{"compound": "monoclinic HfO2", "space_group": "P21/c", "system": "(In_Hf–Va_O) defect complex, minimum-energy configuration at every charge state", "method": "DD-r2SCAN", "remark": "the supercell may bias an open shell's anisotropy; not checked against measurements", "strain derivative of the defect formation energy, dE_f/dε, for biaxial tension in the (001) plane, q = +2, E_F at the VBM [meV/%]": -19, "linear coefficient of E_f(ε) for uniaxial stress in the [100] direction, ε > 0 in tension, charge state +2, ε_F at the VBM [meV/%]": 7}